Simulation summary

With DFT-r2SCAN, we obtain for an O atom (bonded to 2 Ga and 1 Zn; 2.87 Å from the defect) at an O vacancy holding one H (charge -1; as H on metal; the missing O was bonded to 1 In, 1 Ga and 2 Zn; nearest metals Ga at 2.0 Å, In at 2.1 Å, Zn at 2.3 Å, Zn at 2.4 Å and In at 3.6 Å) in amorphous InGaZnO4 (remark: such values missed their lab check; a learned potential made the glass; it may ionize in a larger cell; metals trap two of the electrons, and in HSE06 such forms are almost never as stable as charge +1; the sign means little, as η is near 1) a ¹⁷O QCC (C_Q) of -3.86 MHz and an electric field gradient asymmetry parameter of 0.97.